{"formula": "La3Au9In2", "sg": "Immm", "case": "(123) surface, slab: large", "xc": "r2SCAN", "adsorption energy of OOH by r2SCAN [eV]": 2.015}
{"formula": "CuPdF4", "sg": "C2/m", "case": "(11-1) surface, slab: large", "xc": "r2SCAN", "adsorption energy of OOH by r2SCAN [eV]": 3.49}
{"formula": "Pd6CuZn2", "sg": "P42/mnm", "case": "(301) surface, slab: large", "xc": "r2SCAN", "adsorption energy of OOH by r2SCAN [eV]": 3.575}
{"formula": "sodium cobalt oxide NaCo3O6", "sg": "C2/m", "case": "(001) facet, slab: large", "xc": "r2SCAN", "adsorption energy of OOH by r2SCAN [eV]": 4.03}
{"formula": "Cu2GeTe2Se", "sg": "Imm2", "xc": "r2SCAN", "remark": "+3.23 eV on another face", "adsorption energy of OOH by r2SCAN [eV]": 4.05}